Within HISS, Mg on In's site near the interface of amorphous HfO2 on amorphous In2O3 (3.0 Å into the amorphous In2O3 from interface 1) (remark: one site in one model; shallow levels aren't counted; includes a wider rearrangement of the stack) is found to have a stable charge with the Fermi level at the VBM of amorphous In2O3 of 1 e and a stable charge with the Fermi level at the CBM of amorphous In2O3 of -1 e.